Task: estimate the HSE06 hybrid DFT result for the La–Y complex (La_Hf–Y_Hf) in ferroelectric orthorhombic hafnium oxide (ground-state configuration in each charge state) (remark: not checked against measurements).
Answer: lowest principal elastic dipole moment at charge 0 (positive sign: defect expands the lattice) 22.2 eV, middle principal value of the elastic dipole tensor Pij at q = 0 (positive = expands the crystal) 27.0 eV and maximum eigenvalue of the elastic dipole tensor Pij for q = 0 (positive = expansive) 35.6 eV